Simulation summary

| Formula | Space group | Method | Calculated band gap [eV] |
|---|---|---|---|
| ThCr2Si2-type TlCo2S2 | I4/mmm | r2SCAN meta-GGA | 0.00 |